Q: What does rSCAN give for Mg3RuPd2InGe2 [Amm2] (remark: doubtful: it includes the strain energy of another functional's geometry)?
A: The excess enthalpy over a mechanical mixture of P-62m Mg3RuPd2Ge3 and P-62m Mg3RuPd2In3 is -4.715 meV atom⁻¹.